compound, space group, system, functional, result
tetragonal UAsS(001), P4/nmm, 7.9 Å thin film, PBEsol, density of states within about 0.2 eV of the Fermi level 1.897 states/eV per atom; spin polarisation near the Fermi level 82.85 %; largest spin moment on one atom 2.048 μB
hexagonal Au3Ag(11-20), P-6m2, 5.7 Å thin film, LDA, density of states within about 0.2 eV of the Fermi level 0.367 states/eV per atom